First-principles data

Formula; Case; Functional; Remark; Result
aqueous cleavage of the Sn-O bond of Sn(OH)3-OIn(OH)2(H2O) (a cluster model of an oxide of In, Ga, Zn or Sn, such as IGZO or ITO) by acid hydrolysis with H3O⁺; hydrolysis reaction, 3 additional explicit waters, etchant concentration 1 mol/L; ωB97M-V/SMD//B3LYP-D4; "this method missed its lab check; the metal has fewer neighbors than in many solids, so may react far more easily than its film; the metal may hold too few waters; ωB97M-V's barriers on metals are below measured ones; forms with a further bridge, which can be much lower, were left out"; "electronic part (gas phase) of the Gibbs activation barrier at 25 °C 24.9 kJ mol⁻¹; continuum solvation correction ΔΔG_solv to the free-energy barrier at 25 °C 29.0 kJ mol⁻¹; ΔZPE term of the free-energy barrier ΔG‡ at 25 °C -2.4 kJ mol⁻¹; thermal enthalpy contribution to ΔG‡ at 25 °C -3.9 kJ mol⁻¹; −TΔS‡ at 25 °C 8.9 kJ mol⁻¹"
aqueous scission of the Si-Si bond in Si(OH)2-Si by HF2⁻ together with NH4⁺ on the edge of a 10-atom silicon cage terminated with H, a cluster model of Si (100); 3 extra explicit H2O, [preassociated etchant] = 1 M, associative mechanism; ωB97M-V/SMD//B3LYP-D4; this method missed its lab check; "electronic part (gas phase) of the Gibbs activation barrier at 25 °C -7.4 kJ mol⁻¹; continuum solvation correction ΔΔG_solv to the free-energy barrier at 25 °C -14.3 kJ mol⁻¹; ΔZPE term of the free-energy barrier ΔG‡ at 25 °C 11.2 kJ mol⁻¹; thermal enthalpy contribution to ΔG‡ at 25 °C -2.0 kJ mol⁻¹; −TΔS‡ at 25 °C 60.9 kJ mol⁻¹"
breaking of the Zn-S bond in a cluster model of ZnS, Zn(OH)(H2O)2-SH, on reaction with HF in the aqueous phase; pathway with the entering group first bound to the metal, at 1 M etchant with 3 more explicit waters; ωB97M-V/SMD//B3LYP-D4; "this method missed its lab check; the metal has fewer neighbors than in many solids, so may react far more easily than its film; the metal may hold too few waters; ωB97M-V's barriers on metals are below measured ones"; "electronic part (gas phase) of the Gibbs activation barrier at 25 °C 72.5 kJ mol⁻¹; continuum solvation correction ΔΔG_solv to the free-energy barrier at 25 °C -10.7 kJ mol⁻¹; ΔZPE term of the free-energy barrier ΔG‡ at 25 °C -0.3 kJ mol⁻¹; thermal enthalpy contribution to ΔG‡ at 25 °C -3.4 kJ mol⁻¹; −TΔS‡ at 25 °C 8.2 kJ mol⁻¹"
wet-etch step in which OH⁻ cleaves the Si-O bond of SiH(GeH3)2-OH, a cluster representing SiGe, in aqueous solution; associative attack at 1 molar etchant, with 3 more water molecules included explicitly; ωB97M-V/SMD//B3LYP-D4; this method missed its lab check; "electronic part (gas phase) of the Gibbs activation barrier at 25 °C 32.1 kJ mol⁻¹; continuum solvation correction ΔΔG_solv to the free-energy barrier at 25 °C 10.7 kJ mol⁻¹; ΔZPE term of the free-energy barrier ΔG‡ at 25 °C 0.7 kJ mol⁻¹; thermal enthalpy contribution to ΔG‡ at 25 °C -5.5 kJ mol⁻¹; −TΔS‡ at 25 °C 16.6 kJ mol⁻¹"
HF-assisted aqueous peroxyacetic acid oxidation of Si-H in the Si(SiH3)(OH)2-H model cluster of silicon; stepwise oxidation mechanism, with 3 additional explicit waters, etchant as a preformed complex at 1 M; ωB97M-V/SMD//B3LYP-D4; this method missed its lab check; "electronic part (gas phase) of the Gibbs activation barrier at 25 °C 53.0 kJ mol⁻¹; continuum solvation correction ΔΔG_solv to the free-energy barrier at 25 °C -12.1 kJ mol⁻¹; ΔZPE term of the free-energy barrier ΔG‡ at 25 °C 5.1 kJ mol⁻¹; thermal enthalpy contribution to ΔG‡ at 25 °C -2.6 kJ mol⁻¹; −TΔS‡ at 25 °C 59.2 kJ mol⁻¹"
Ge-Ge bond-breaking attack of OH⁻(aq) on the GeH2(GeH3)-GeH3 cluster model of germanium; 2 more waters included explicitly, 1 mol dm⁻³ etchant, proceeds directly with no adduct; ωB97M-V/SMD//B3LYP-D4; "this method missed its lab check; ωB97M-V's barriers for Ge and SiGe are far above those from measured etch rates"; "electronic part (gas phase) of the Gibbs activation barrier at 25 °C -29.3 kJ mol⁻¹; continuum solvation correction ΔΔG_solv to the free-energy barrier at 25 °C 93.1 kJ mol⁻¹; ΔZPE term of the free-energy barrier ΔG‡ at 25 °C -8.7 kJ mol⁻¹; thermal enthalpy contribution to ΔG‡ at 25 °C 3.1 kJ mol⁻¹; −TΔS‡ at 25 °C 38.7 kJ mol⁻¹"
splitting of Si(OH)2F–CH3 (a cluster mimicking low-k organosilica) at the Si–C bond by H3PO4 under aqueous conditions; associative attack at 1 molar etchant, with 3 more water molecules included explicitly; ωB97M-V/SMD//B3LYP-D4; this method missed its lab check; "electronic part (gas phase) of the Gibbs activation barrier at 25 °C 15.7 kJ mol⁻¹; continuum solvation correction ΔΔG_solv to the free-energy barrier at 25 °C 86.9 kJ mol⁻¹; ΔZPE term of the free-energy barrier ΔG‡ at 25 °C 5.8 kJ mol⁻¹; thermal enthalpy contribution to ΔG‡ at 25 °C -6.9 kJ mol⁻¹; −TΔS‡ at 25 °C 68.7 kJ mol⁻¹"
Y-O bond breaking by H2O in the water-solvated YCl2(H2O)-OY(OH)2(H2O) cluster model of Y2O3; model with 3 extra explicit waters, bond hydrolysis in pure water; ωB97M-V/SMD//B3LYP-D4; "this method missed its lab check; the metal has fewer neighbors than in many solids, so may react far more easily than its film; the metal may hold too few waters; ωB97M-V's barriers on metals are below measured ones; forms with a further bridge, which can be much lower, were left out"; "electronic part (gas phase) of the Gibbs activation barrier at 25 °C 88.0 kJ mol⁻¹; continuum solvation correction ΔΔG_solv to the free-energy barrier at 25 °C -32.9 kJ mol⁻¹; ΔZPE term of the free-energy barrier ΔG‡ at 25 °C -3.0 kJ mol⁻¹; thermal enthalpy contribution to ΔG‡ at 25 °C -4.7 kJ mol⁻¹; −TΔS‡ at 25 °C 10.9 kJ mol⁻¹"
SiH2F-SiH3 + HF + H3O⁺ (aqueous Si–Si cleavage, Si cluster model); 3 extra explicit H2O, [preassociated etchant] = 1 M, associative mechanism; ωB97M-V/SMD//B3LYP-D4; this method missed its lab check; "electronic part (gas phase) of the Gibbs activation barrier at 25 °C 208.2 kJ mol⁻¹; continuum solvation correction ΔΔG_solv to the free-energy barrier at 25 °C -159.3 kJ mol⁻¹; ΔZPE term of the free-energy barrier ΔG‡ at 25 °C 15.4 kJ mol⁻¹; thermal enthalpy contribution to ΔG‡ at 25 °C 0.0 kJ mol⁻¹; −TΔS‡ at 25 °C 51.2 kJ mol⁻¹"
the aqueous cleavage of the Si-N bond of Si(NH2)2-NH in the ring Si(NH2)2NH(SiH2NH)3 (a cluster model of silicon nitride) by OH⁻; 3 further explicit waters, etchant at 1 mol/L, associative path; ωB97M-V/SMD//B3LYP-D4; "this method missed its lab check; ωB97M-V's Si-N barriers are far below those from measured etch rates"; "electronic part (gas phase) of the Gibbs activation barrier at 25 °C -36.1 kJ mol⁻¹; continuum solvation correction ΔΔG_solv to the free-energy barrier at 25 °C 37.3 kJ mol⁻¹; ΔZPE term of the free-energy barrier ΔG‡ at 25 °C 10.8 kJ mol⁻¹; thermal enthalpy contribution to ΔG‡ at 25 °C -5.4 kJ mol⁻¹; −TΔS‡ at 25 °C 67.1 kJ mol⁻¹"
NH2O⁻ attack in aqueous solution that breaks the Si–Si bond of SiHF-Si on a (100)-type edge of a ten-atom silicon cage passivated with hydrogen; associative attack at 1 molar etchant, with 3 more water molecules included explicitly; ωB97M-V/SMD//B3LYP-D4; "this method missed its lab check; another path, with a much lower barrier, may be taken instead"; "electronic part (gas phase) of the Gibbs activation barrier at 25 °C 65.7 kJ mol⁻¹; continuum solvation correction ΔΔG_solv to the free-energy barrier at 25 °C -6.1 kJ mol⁻¹; ΔZPE term of the free-energy barrier ΔG‡ at 25 °C -7.4 kJ mol⁻¹; thermal enthalpy contribution to ΔG‡ at 25 °C -2.5 kJ mol⁻¹; −TΔS‡ at 25 °C 4.2 kJ mol⁻¹"
SiF3-Si(GeH3)3 as a SiGe cluster model, Si-Si bond oxidized by HO2⁻(aq); extra explicit H2O: 3, etchant: 1 mol/L, reaction type: multistep oxidation; ωB97M-V/SMD//B3LYP-D4; "this method missed its lab check; another path, with a much lower barrier, may be taken instead"; "electronic part (gas phase) of the Gibbs activation barrier at 25 °C 9.6 kJ mol⁻¹; continuum solvation correction ΔΔG_solv to the free-energy barrier at 25 °C 32.3 kJ mol⁻¹; ΔZPE term of the free-energy barrier ΔG‡ at 25 °C -5.0 kJ mol⁻¹; thermal enthalpy contribution to ΔG‡ at 25 °C -0.5 kJ mol⁻¹; −TΔS‡ at 25 °C 1.8 kJ mol⁻¹"
aqueous cleavage of the Si-P bond of SiH2(OH)-PH2 (a cluster model of phosphorus-doped silicon) by water (helped by NH3); associative attack at 1 molar etchant, with 3 more water molecules included explicitly; ωB97M-V/SMD//B3LYP-D4; this method missed its lab check; "electronic part (gas phase) of the Gibbs activation barrier at 25 °C -30.5 kJ mol⁻¹; continuum solvation correction ΔΔG_solv to the free-energy barrier at 25 °C 25.7 kJ mol⁻¹; ΔZPE term of the free-energy barrier ΔG‡ at 25 °C 3.3 kJ mol⁻¹; thermal enthalpy contribution to ΔG‡ at 25 °C -2.5 kJ mol⁻¹; −TΔS‡ at 25 °C 56.1 kJ mol⁻¹"
cleavage of the Si–Ge bond by aqueous NH2O⁻ in the SiH(GeH3)(OH)-GeH3 cluster model of SiGe; associative attack at 1 molar etchant, with 3 more water molecules included explicitly; ωB97M-V/SMD//B3LYP-D4; "this method missed its lab check; ωB97M-V's barriers for Ge and SiGe are far above those from measured etch rates"; "electronic part (gas phase) of the Gibbs activation barrier at 25 °C 18.3 kJ mol⁻¹; continuum solvation correction ΔΔG_solv to the free-energy barrier at 25 °C 11.2 kJ mol⁻¹; ΔZPE term of the free-energy barrier ΔG‡ at 25 °C 0.0 kJ mol⁻¹; thermal enthalpy contribution to ΔG‡ at 25 °C -4.1 kJ mol⁻¹; −TΔS‡ at 25 °C 11.8 kJ mol⁻¹"
acid hydrolysis of the Ge–O bond in the SiGe cluster model GeH(SiH3)2-OH by aqueous H3O⁺; associative attack at 1 molar etchant, with 3 more water molecules included explicitly; ωB97M-V/SMD//B3LYP-D4; this method missed its lab check; "electronic part (gas phase) of the Gibbs activation barrier at 25 °C -76.8 kJ mol⁻¹; continuum solvation correction ΔΔG_solv to the free-energy barrier at 25 °C 48.1 kJ mol⁻¹; ΔZPE term of the free-energy barrier ΔG‡ at 25 °C -0.5 kJ mol⁻¹; thermal enthalpy contribution to ΔG‡ at 25 °C 0.8 kJ mol⁻¹; −TΔS‡ at 25 °C 51.4 kJ mol⁻¹"
Ge cluster model Ge(GeH3)2(OH)-GeH3 undergoing Ge-Ge oxidation by peroxyacetic acid in water; 3 additional explicit water molecules, 1 M etchant, single-step oxidation; ωB97M-V/SMD//B3LYP-D4; "this method missed its lab check; ωB97M-V's barriers for Ge and SiGe are far above those from measured etch rates"; "electronic part (gas phase) of the Gibbs activation barrier at 25 °C 44.9 kJ mol⁻¹; continuum solvation correction ΔΔG_solv to the free-energy barrier at 25 °C 15.7 kJ mol⁻¹; ΔZPE term of the free-energy barrier ΔG‡ at 25 °C 1.5 kJ mol⁻¹; thermal enthalpy contribution to ΔG‡ at 25 °C -0.1 kJ mol⁻¹"